We ran DFT (r2SCAN) on AgGaMg2SeTe3 in Cm, #8 and found that its harmonic average of the effective mass of holes over crystal directions is 0.416 mₑ, its G_Hill is 15.73 GPa, its VRH Young's modulus is 42.13 GPa, its ν (Hill average) is 0.339 and its aggregate compressional wave velocity VP is 3.707 km/s. We ran hybrid DFT (HSE06) on Sc8BiSbTe6 in Fmm2 and found that its electronic DOS in a window of about ±0.4 eV centered on the Fermi energy is 0.441 states/eV per atom. When CuGeLa in P-6m2, #187 (+1.5% biaxial strain in the (0001) plane, other dimensions held) is calculated with DFT (r2SCAN), the mean distance to the closest neighbouring atom is 2.746 Å, the smallest first-neighbour distance of lanthanum is 3.269 Å and the maximum first-shell bond length around lanthanum is 3.269 Å. When Cs2MoF5 in P4/mmm is calculated with CAM-B3LYP, the maximum local spin moment is 2.568 Bohr magnetons.